Simulation summary

At the PBEsol on HSE06 geometries level, Al incorporated on the Zr sublattice adjacent to Hf incorporated on the Zr sublattice in monoclinic zirconia (charge 0, spin 1/2, about C1 symmetry, nucleus: Zr with 7 O at 2.03 to 2.33 Å, 2.33 Å from the atom with the most spin) (remark: a lower, rearranged state exists; the isotropic part lacks core polarization) shows an axial ⁹¹Zr hyperfine coupling b (A∥ = a + 2b) of 0.45 MHz.